Computed values

Compound	Space group	System	Theory	Remark	log10[D_Pd (cm² s⁻¹)] for net mass transport, not tracer diffusion, at 100 °C, ⊥ c	log10[D_Pd (cm² s⁻¹)] for net mass transport, not tracer diffusion, at 300 °C, ⊥ c	log10[D_Pd (cm² s⁻¹)] for net mass transport, not tracer diffusion, at 400 °C, ⊥ c	D<sub>0</sub> of Pd for net transport (not tracer), ⟂ c [cm²/s]
Pd2Si	P-62m	0.2 at.% excess Pd	r2SCAN + transition-state theory with r2SCAN vibrations	this method missed its lab check on diffusion in compounds; the vibrations may not be converged with the k-points; the crystal distorts easily, so it may depend on the cell; may be far off, as the crystal is nearly unstable; a lower path may exist	-12.5	-10.4	-9.8	3e-07